Task: estimate the optB88-vdW//r2SCAN+rVV10 result for an inhibitor layer of methanethiol (bound by MeSH → CH3S* + ½ H2) on Mo (110), bare (slab cell with a surface area of 1.54 nm²) (remark: r2SCAN+rVV10 missed its lab check on layers' densities and losses; its electronic state is in doubt).
Answer: reaction energy per newly adsorbed molecule as the surface density rises from 5.2 to 6.5 molecules/nm² -1.69 eV, reaction energy per newly adsorbed molecule as the surface density rises from 6.5 to 7.2 molecules/nm² -1.25 eV, reaction energy per newly adsorbed molecule as the surface density rises from 7.2 to 7.8 molecules/nm² -1.07 eV and reaction energy per newly adsorbed molecule as the surface density rises from 7.8 to 8.5 molecules/nm² 0.11 eV

Q: What does hybrid DFT (HSE06) give for interstitial P in YAG (Y3Al5O12) [Ia-3d] (with the pure elements as reservoirs) (remark: a lower state may be missing; not checked against measurements)?
A: The energy of defect formation with the Fermi level at the gap centre is 4.11 eV, the thermodynamically stable charge state at EF = E_VBM + Eg/2 is 3 e, the formation energy at the VBM for charge state +3 is -5.33 eV, the formation energy at the VBM for charge state +1 is 2.69 eV and the formation energy at the VBM for charge state -1 is 11.45 eV.

Q: What does ωB97M-V//ωB97X-D3(BJ) give for the gas-phase dissociative ionization e⁻ + AlH2(NMe3) → AlH2 + NMe3⁺ + 2 e⁻ (remark: not checked against measurements)?
A: The thermochemical threshold at 0 K is 8.86 eV.

Task: estimate the r2SCAN on r2SCAN+rVV10 geometries result for one H2O molecule in amorphous hydrogenated carbon (a-C:H) containing 36 at.% hydrogen (C96H54 model) (guest in the most stable position of one cell, its centre 2.15 Å from the nearest atom of the empty glass, nearest guest–host pair H–C at 2.06 Å) (remark: not checked against measurements; the glass is a bond-switching model; for the intact gas, which may also react with the glass).
Answer: E_sol (vs. free gas, < 0 if bound) -0.21 eV

Task: estimate the ωB97M-V//PBE0-D3(BJ) result for the gas-phase reaction MoCl5(NEt2) → MoCl5 + NEt2 (remark: not checked against measurements; unsure, as CCSD(T) disagrees; spin-contaminated).
Answer: enthalpy of bond dissociation at 298 K 106.0 kJ/mol, ΔGr at 298 K and 1 bar 47 kJ/mol, ΔGr at 500 K and 1 bar 7 kJ/mol and ΔGr at 700 K and 1 bar -32 kJ/mol

Task: estimate the hybrid DFT (HSE06) result for Br_O in monoclinic hafnia (O site, CN = 3 (Hf), d_avg = 2.08 Å, M = 0 μB (q = +1), 1 μB (q = 0)) (remark: the host also self-traps holes; such values missed their lab check).
Answer: emission linewidth at 0 K for hole capture by the 0 charge state 0.51 eV

Task: estimate the PBE0-D3(BJ)/SMD//B3LYP-D4 result for the solution-phase reaction CH3C(O)OOH + SiF(SiH3)3 → CH3COOH + SiF(SiH3)2(OSiH3) (solvent: water) (pure water as a continuum only, non-dissociated solutes at 1 mol/L) (remark: checked against only a few measurements).
Answer: G(products) − G(reactants) at 25 °C -491.4 kJ/mol

Task: estimate the ωB97M-V/SMD//B3LYP-D4 with no outer waters result for the aqueous equilibrium [Zr(OH)4(H2O)2] + H2O2 ⇌ [Zr(O2)(OH)2(H2O)2] + 2 H2O (ligand, in any protonation state: peroxide) (remark: not checked against measurements, and ωB97M-V/SMD's mean absolute error on binding constants is 8.1 log units).
Answer: decadic logarithm of Keq at 25 °C 1.7 and standard Gibbs free energy of reaction at 25 °C -9.5 kJ/mol

Task: estimate the a collision-limit estimate on ωB97M-V//PBE0-D3(BJ) result for the gas-phase reaction Si(NMe2)3(OtBu) → Si(NMe2)2(OtBu) + NMe2 (remark: not checked against measurements).
Answer: log10 of the upper-bound first-order rate constant (s⁻¹) in the high-pressure limit at 200 °C -26.1, log10 of the upper-bound first-order rate constant (s⁻¹) in the high-pressure limit at 300 °C -18.0 and log10 of the upper-bound first-order rate constant (s⁻¹) in the high-pressure limit at 400 °C -12.2

Q: What does DFT (r2SCAN) give for 1/2[1-11](110) slip in ruthenium aluminide (RuAl) [Pm-3m] (biaxially compressed by 2% in the plane)?
A: The magnitude of the slip displacement vector is 2.532 Å.

Q: What does r2SCAN+rVV10 give for the band of the Si-C stretch of CH2 bonded to C and Si (mixed with the skeletal bend at Si bonded to C, two Cl and O; symmetric Si-O stretch of O bonded to two Si; one mode per cell) at the reacting site after the step O-H* + Si(nPr)Cl3 → O-Si(nPr)Cl2* + HCl on α-cristobalite SiO2(101) with 4.9 single silanols per nm² (1.6 nm² cell) (remark: such values missed their lab check in r2SCAN+rVV10; the product may have lower forms)?
A: The vibrational frequency in the harmonic approximation is 786 1/cm.

Task: estimate the DFT (PBEsol) result for Zr2Al4C5 [R-3m] (r2SCAN lattice parameters and atomic positions).
Answer: Sharvin conductance per unit area through the (0001) plane 0.100 ×10¹⁵ S/m², Sharvin conductance per unit area through the (10-10) plane 0.261 ×10¹⁵ S/m², Sharvin conductance per unit area through the (11-20) plane 0.264 ×10¹⁵ S/m² and Sharvin conductance per unit area through the (10-11) plane 0.260 ×10¹⁵ S/m²

Task: estimate the DFT (r2SCAN) result for Si_Hf in ordered Hf0.5Zr0.5O2 [Pc] (polar orthorhombic phase, Hf and Zr in alternate (001) planes, charge 0, atom: O with 1 Si at 1.71 Å, 2 Zr at 2.17 to 2.37 Å and 1 Hf at 2.22 Å, 1.7 Å from the defect).
Answer: O Bader charge q (ground state) -1.51 e and Bader charge difference Δq of O (defective minus pristine crystal) -0.19 e

Task: estimate the transition-state theory on r2SCAN+rVV10 result for the reaction Hf(NMe2)4 → C8H23HfN4* + H* (by C-H scission; Hf(NMe2)4 = tetrakis(dimethylamido)hafnium) at a full inhibitor layer of benzaldehyde (bound by benzaldehyde → C7H5O* + ½ H2; 2.5 per nm²), less one molecule per cell, on Ru (0001), bare (1.57 nm² supercell, gas pressure 10 Pa) (remark: not checked against measurements; with estimated vibrations).
Answer: Ea(from adsorbed state, 250 °C) in the Arrhenius rate law 0.54 eV, log10 of the pre-exponential factor for the reaction from the adsorbed state in s⁻¹ at 250 °C 13.1, log10 of the first-order rate constant for reaction of the adsorbed species, in s⁻¹, at 250 °C 7.9, log10 of the backward rate constant (s⁻¹) at 250 °C 6.9 and log10 of the reaction probability per surface collision at 250 °C -5.9

Q: What does PBEsol ΔSCF on r2SCAN+rVV10 geometries give for a surface Ga atom (bonded to 3 N, and to C of the adsorbate; 0.2 Å above the adsorbate-free surface's top heavy atom) beside reacted InMe3 (split into CH3In (on Ga and N), CH3 (on N) and CH3 (on Ga)) on bare GaN (10-10) substrate (surface coverage 1.01 nm⁻²) (remark: its lab check passed, but had no case like this; its calibration, in a metal, may not carry over; other products may be lower)?
A: The Ga 2p3/2 binding energy (referenced to the vacuum level of the adsorbate-free surface, calibrated to one measured line) is 1120.99 eV.

Task: estimate the r2SCAN+rVV10 result for Mo(CO)6 adsorbed on H-terminated Si(110), with one H on each top Si atom (adsorbed as the whole molecule, 0.80 per square nanometre) (remark: not checked against measurements).
Answer: E_slab+ads − E_slab − E_ads,free -0.33 eV

Q: What does B2GP-PLYP-D3(BJ)//ωB97X-D3(BJ) give for the gas-phase dissociative ionization e⁻ + MoCl5(OH) → MoCl5 + OH⁺ + 2 e⁻ (remark: not checked against measurements)?
A: The thermochemical threshold at 0 K is 15.11 eV.

Q: What does r2SCAN+rVV10 on rescaled rev-vdW-DF2 geometries give for interstitial C in the subsurface of Si-terminated CoSi2(111) (areal carbon concentration 2.0 nm⁻², lowest-energy configuration with the atom 2.58–5.16 Å below the surface) (remark: the same calculation in rev-vdW-DF2 missed its lab check on pure metals; the thin clean slab is slightly more stable with its upper planes slid; a whole plane shifted sideways, so it may depend on the slab's size; metastable, as a structure with a displaced host atom lies lower)?
A: The absorption energy (μ_C = E(CH4) − 2 E(H2), gas-phase references, exothermic negative) is 4.14 eV and the ΔE vs. C(ads) is 0.67 eV.

Q: What does optB86b-vdW give for a bilayer of α-In2Se3-type Ga2S3 (fourfold side down) in AbBcA BcCaB stacking (sites lettered from the bottom, anions in capitals) (remark: not checked against measurements)?
A: The potential step (top vacuum minus bottom vacuum) is -2779.0 mV, the frequency of the shearing vibration between rigid layers is 16.7 1/cm and the LB mode frequency (rigid-layer approximation) is 28.1 1/cm.

Q: What does DFT (r2SCAN) give for a freestanding NW (wire axis ∥ [111], D = 0.45 nm) of aluminum (Al) [Fm-3m] (periodic cell containing 7 atoms) (remark: this method missed its lab check on elements' work functions)?
A: The electron work function is 4.48 eV.

Task: estimate the r2SCAN-D4//ωB97X-D3(BJ) result for the gas-phase ion-pair formation e⁻ + MoO2Br2 → MoO2Br⁺ + Br⁻ + e⁻ (remark: not checked against measurements).
Answer: thermochemical threshold at 0 K 9.54 eV

Task: estimate the ωB97M-V//ωB97X-D3(BJ) result for gaseous ZnH(OH) (name: hydrido(hydroxo)zinc).
Answer: O 2p character of the vertically ionized orbital 95 % and rms radius of the orbital vacated by ionization without geometry relaxation 1.0 Å

Task: estimate the rev-vdW-DF2 result for the (010) surface plane of zirconium disilicide (ZrSi2) [Cmcm] (outer planes as cut: Zr/Si/Si/Zr at depths of 0.0/0.8/2.3/3.1 Å, axes: 3.7 × 14.8 × 3.7 Å) (remark: not checked against measurements).
Answer: WF 3.7 eV
When ZrSi2 (Cmcm) is measured, the work function is 3.9 eV.

Task: estimate the r2SCAN+rVV10 result for the Cl-on-S substitutional defect in suspended monolayer 2H-MoS2 subjected to 4% equibiaxial tension (remark: depends on the cell's size; a carrier spreads over the cell; such values missed their lab check).
Answer: charge-state transition level (+1/0) referenced to the VBM 0.45 eV, charge-state transition level (+1/0) under the CBM 0.43 eV and absolute (+1/0) transition level (vacuum level = 0) -5.45 eV

Q: What does scalar-relativistic Hartree-Fock give for an isolated pair of neutral P and Ar atoms (lowest electronic state found, relative to the separate atoms) (remark: not checked against measurements)?
A: The potential energy of interaction with the atoms 0.15 Å apart is 9692.8 eV, the potential energy of interaction with the atoms 0.2 Å apart is 5580.0 eV, the potential energy of interaction with the atoms 0.25 Å apart is 3520.1 eV, the potential energy of interaction with the atoms 0.3 Å apart is 2407.8 eV, the potential energy of interaction with the atoms 0.35 Å apart is 1751.5 eV and the potential energy of interaction with the atoms 0.4 Å apart is 1250.5 eV.

Task: estimate the RPBE ΔSCF on r2SCAN+rVV10 geometries result for a C atom (bonded to 2 O and C) of intact adsorbed acetic acid on bare (111)-oriented iridium surface (surface coverage 0.98 nm⁻²).
Answer: Fermi-referenced C 1s XPS binding energy calibrated to a single measured peak 287.48 eV

Q: What does DFT (r2SCAN) give for Pt on Si's site in 4H-SiC [P63mc] (on the hexagonal site of Si, net spin 1 μB at charge +1 and 2 μB at charge 0) (remark: the spin is unsure; such values missed their lab check)?
A: The PL band width W(0 K) for electron capture by the +1 state is 0.32 eV and the emission linewidth at 0 K for hole capture by the 0 charge state is 0.32 eV.

Q: What does HSE06 on r2SCAN geometries give for a Zn atom (bonded to 4 O; 3.75 Å from the defect) at an O vacancy (charge 0; the missing O was bonded to 2 Ga and 1 Zn; nearest metals Ga at 2.1 Å, Ga at 2.4 Å, Zn at 2.6 Å, In at 3.6 Å and In at 3.6 Å) in low-density non-crystalline InGaZnO4 (mass density 4.75 g/cm³) (remark: such values missed their lab check; a learned potential made the glass)?
A: The C_Q(⁶⁷Zn) is 27.2 MHz.

Task: estimate the ωB97M-V//ωB97X-D3(BJ) result for the gas-phase dissociation ScCl2(OMe)⁺ → ScCl(OMe)⁺ + Cl (remark: not checked against measurements).
Answer: dissociation energy (T = 0 K) 1.51 eV

Q: What does rev-vdW-DF2 give for the reaction Ir(CH2CHCH)(CO)3* → Ir(CO)3* + CH2CHCH* on Si-terminated IrSi(011) (axes b < a < c) (remark: this method puts whole depositions too far uphill)?
A: The reaction energy with each species adsorbed separately is -1.24 eV.

Q: What does B3LYP-D4/C-PCM give for the intermediate in the aqueous cleavage of the Si-C bond of Si(OH)3-CH2Cl (a cluster model of a low-k film, as made or after a plasma) by water (3 further explicit waters, in pure water, associative path; at this point: adduct)?
A: The Si–C(leaving group) distance is 1.900 Å.

Q: What does transition-state theory on CCSD(T)//PBE0-D3(BJ) give for the gas-phase reaction BiH2(NiPr2) → BiH2(NHiPr) + propene (remark: not checked against measurements)?
A: The log10 of the HPL rate constant k∞ in s⁻¹ at 200 °C is -14.0, the log10 of the HPL rate constant k∞ in s⁻¹ at 300 °C is -9.1 and the log10 of the HPL rate constant k∞ in s⁻¹ at 400 °C is -5.7.